With DFT (r2SCAN), we obtain for sodium solute at the Σ5 (210)[001] coincidence-site-lattice symmetric tilt boundary in bcc molybdenum (replacing Mo at the most compressed boundary site, coverage of one solute atom per 0.89 nm²) (remark: this method missed its lab check) a segregation energy from a substitutional site in bulk Mo (negative if bound) of -0.20 eV.